r2SCAN run on Y3MgIn2 [P4/mmm] finished: formation energy = -0.47 eV/atom
r2SCAN+rVV10 shifted to the HSE06 gap run on Tl2U2S5 [Cmce, no. 64] finished: refractive index at long wavelengths = 2.87, electronic permittivity = 8.23, refractive index at 589 nm = 3.26, birefringence at long wavelengths = 0.211, birefringence at 589 nm = 0.387, onset of direct absorption at 1 per μm = 1.88 eV
r2SCAN+rVV10 run on BaLa4Sb5 [Immm, no. 71] finished: wavelength (dip in reflectance) = 540 nm, reflectance (dip in reflectance) = 29 %
r2SCAN+rVV10 run on MgZrCl6 [P-31c] finished: energy above hull = 0.0 meV/atom, cohesive energy = 4.15 eV/atom, density = 2.68 g/cm³